r2SCAN+rVV10 predicts that amorphous tin indium tungsten oxide (Sn0.6In0.2W0.2O2.1) (remark: a learned potential made the glass; this method failed its lab check; its conductivities tend to be low) has a thermal conductivity at 300 K from Allen-Feldman theory of 0.700 W m-1 K-1 and a thermal diffusivity at 300 K of 0.294 mm²/s.
r2SCAN+rVV10 gives amorphous tantalum silicon lead oxide (Ta0.69Si0.21Pb0.1O2.245) (remark: a learned potential made the glass; this method failed its lab check; its conductivities tend to be low) a thermal conductivity at 300 K from Allen-Feldman theory of 0.576 W m-1 K-1 and a thermal diffusivity at 300 K of 0.285 mm²/s.
r2SCAN+rVV10 predicts that amorphous Al49Si28Hf23 oxynitride with 43% N (remark: a learned potential made the glass; this method failed its lab check; its conductivities tend to be low) has a thermal conductivity at 300 K from Allen-Feldman theory of 0.964 W m-1 K-1 and a thermal diffusivity at 300 K of 0.415 mm²/s.
r2SCAN+rVV10 predicts that amorphous lead aluminum lanthanum tellurium oxide (Pb0.19Al0.15La0.15Te0.51O1.66) (remark: a learned potential made the glass; this method failed its lab check; its conductivities tend to be low) has a thermal conductivity at 300 K from Allen-Feldman theory of 0.449 W m-1 K-1 and a thermal diffusivity at 300 K of 0.227 mm²/s.
r2SCAN+rVV10 gives amorphous Al22Hf11.4La5.9O52.8N7.9 (remark: a learned potential made the glass; this method failed its lab check; its conductivities tend to be low) a thermal conductivity at 300 K from Allen-Feldman theory of 0.826 W m-1 K-1 and a thermal diffusivity at 300 K of 0.350 mm²/s.
r2SCAN+rVV10 predicts that amorphous hafnium zirconium tantalum silicon oxide (Hf0.57Zr0.23Ta0.15Si0.05O2.075) (remark: a learned potential made the glass; this method failed its lab check; its conductivities tend to be low) has a thermal conductivity at 300 K from Allen-Feldman theory of 0.849 W m-1 K-1 and a thermal diffusivity at 300 K of 0.339 mm²/s.
r2SCAN+rVV10 gives amorphous Se-Ge-Sb (29 at.% Ge and 20 at.% Sb, balance Se) (remark: a learned potential made the glass; this method failed its lab check; its conductivities tend to be low) a thermal conductivity at 300 K from Allen-Feldman theory of 0.164 W m-1 K-1 and a thermal diffusivity at 300 K of 0.120 mm²/s.
r2SCAN+rVV10 predicts that amorphous tin gallium zinc oxide (Sn0.57Ga0.33Zn0.1O1.735) (remark: a learned potential made the glass; this method failed its lab check; its conductivities tend to be low) has a thermal conductivity at 300 K from Allen-Feldman theory of 0.850 W m-1 K-1 and a thermal diffusivity at 300 K of 0.334 mm²/s.
r2SCAN+rVV10 predicts that amorphous Si44H33N23 at 2.417 g/cm³ (remark: a learned potential made the glass; this method failed its lab check; its conductivities tend to be low) has a thermal conductivity at 300 K from Allen-Feldman theory of 0.770 W m-1 K-1 and a thermal diffusivity at 300 K of 0.384 mm²/s.
r2SCAN+rVV10 gives amorphous aluminum lanthanum niobium oxide (Al0.55La0.29Nb0.16O1.66) (remark: a learned potential made the glass; this method failed its lab check; its conductivities tend to be low) a thermal conductivity at 300 K from Allen-Feldman theory of 0.869 W m-1 K-1 and a thermal diffusivity at 300 K of 0.386 mm²/s.
r2SCAN+rVV10 predicts that amorphous Se-Ge-Ga (20 at.% Ge and 5 at.% Ga, balance Se) (remark: a learned potential made the glass; this method failed its lab check; its conductivities tend to be low) has a thermal conductivity at 300 K from Allen-Feldman theory of 0.143 W m-1 K-1 and a thermal diffusivity at 300 K of 0.111 mm²/s.
r2SCAN+rVV10 predicts that amorphous Ge-Se-As (38 at.% Se and 17 at.% As, balance Ge) (remark: a learned potential made the glass; this method failed its lab check; its conductivities tend to be low) has a thermal conductivity at 300 K from Allen-Feldman theory of 0.208 W m-1 K-1 and a thermal diffusivity at 300 K of 0.138 mm²/s.
r2SCAN+rVV10 gives amorphous Ti-Pb-O (cation ratio Ti:Pb = 79:21) (remark: a learned potential made the glass; this method failed its lab check; its conductivities tend to be low) a thermal conductivity at 300 K from Allen-Feldman theory of 0.912 W m-1 K-1 and a thermal diffusivity at 300 K of 0.375 mm²/s.
r2SCAN+rVV10 gives amorphous Zn44Si30W20In6 oxide (remark: a learned potential made the glass; this method failed its lab check; its conductivities tend to be low) a thermal conductivity at 300 K from Allen-Feldman theory of 0.575 W m-1 K-1 and a thermal diffusivity at 300 K of 0.264 mm²/s.
r2SCAN+rVV10 gives amorphous tantalum aluminum oxide (Ta0.51Al0.49O2.01) (remark: a learned potential made the glass; this method failed its lab check; its conductivities tend to be low) a thermal conductivity at 300 K from Allen-Feldman theory of 0.741 W m-1 K-1 and a thermal diffusivity at 300 K of 0.333 mm²/s.
r2SCAN+rVV10 predicts that amorphous indium tin silicon oxide (In0.68Sn0.23Si0.09O1.66) (remark: a learned potential made the glass; this method failed its lab check; its conductivities tend to be low) has a thermal conductivity at 300 K from Allen-Feldman theory of 0.747 W m-1 K-1 and a thermal diffusivity at 300 K of 0.307 mm²/s.